With GGA-PBEsol, we obtain for Mg<sub>6</sub>Pt<sub>2</sub>Ag (P-3m1) a min. optical phonon freq. at Γ (imag. as negative) of 40.01 cm-1.
With r²SCAN+D3(BJ)-ATM, we obtain for the Se<sub>S</sub> defect in RbAuZnS<sub>2</sub> (C2/m) (substituted fraction x = 1/12) a ΔE<sub>sub</sub> of 0.30 eV.
With r²SCAN+D3(BJ), we obtain for the Ti<sub>Zr</sub> defect in ZrTe<sub>3</sub> (P2<sub>1</sub>/m) (substituted fraction x = 1/8) a ΔE<sub>sub</sub> of 1.11 eV.
Calculations on Fe6BSi2 (P-62m) with GGA-PBEsol yield a total magnetic moment per atom of 1.33 μB/atom.
Calculations on the Vac<sub>V</sub><sup>0</sup> defect in VZn<sub>3</sub>Ga<sub>3</sub> (R-3m) (28-atom supercell) with HISS yield a density of states within about 0.4 eV of the Fermi energy of 0.256 states/eV per atom.
Calculations on a nanosheet of In<sub>3</sub>Se<sub>4</sub> (R-3m) (2L) with rVV10 yield a density of states within about 0.2 eV of the Fermi energy of 0.194 states/eV per atom.
With r²SCAN+rVV10, we obtain for the (110) surface of MnRu<sub>5</sub>Ga<sub>4</sub> (P4/mmm) (8.4 Å thick film) (remark: doubtful) a total magnetic moment per atom of 0.36 μB/atom.
With r²SCAN+SOC, we obtain for the (100) surface of CaAg<sub>3</sub>In (I4mm) (10.3 Å thick film) (remark: doubtful: it includes the strain energy of another functional's geometry) a surface energy per unit area of 0.78 J m⁻².
Calculations on the (100) surface of Ag<sub>3</sub>Cu (P4/nmm) (5.7 Å thick film) with r2SCAN meta-GGA yield a mean nearest-neighbor separation of 2.675 Å, a height difference between the highest and lowest nuclei in the film of 4.575 Å and a shortest interatomic distance of 2.447 Å.
Calculations on Ba<sub>3</sub>CaZn<sub>2</sub>N<sub>2</sub>Sb<sub>2</sub> (Pm) with optB88-vdW yield an electron effective mass of 0.82 m₀.
Calculations on the Fe<sub>Mg</sub> defect in MgC<sub>2</sub> (P4<sub>2</sub>/mnm) (substituted fraction x = 1/16) with HSE06 hybrid DFT (remark: doubtful: it includes the strain energy of another functional's geometry) yield a ΔE<sub>sub</sub> of 2.27 eV.
With r²SCAN+D3(BJ)-ATM, we obtain for P substituting for O (site 2 of 3) in GeS2O8 (C2/m) (1 in 24) a total magnetization of the cell of 1 Bohr magnetons and a max. atomic spin moment m<sub>s</sub> of 0.327 Bohr magnetons.
Calculations on FeRhPdZn (F-43m) with r²SCAN+rVV10 yield a total magnetic moment per atom of 1.04 μB/atom.
Calculations on Co2ZnGe (P4/mmm) with PBEsol+DMFT yield a largest local d moment surviving at long times in the paramagnet of 0.194 Bohr magnetons, a maximum instantaneous local moment of a d shell of 1.346 Bohr magnetons and a quasiparticle mass renormalisation of 1.473.
Calculations on a neutral Pu vacancy in PuTe2 (P4/nmm) (24-atom cell, Te-rich) with SevenNet-0 (machine-learned potential) yield an E<sub>form</sub> of 0.22 eV.
With DFT-LDA, we obtain for KLaHf<sub>2</sub>O<sub>6</sub> (C2/m) (remark: doubtful: it includes the strain energy of another functional's geometry) a formation enthalpy of -3.39 eV per atom.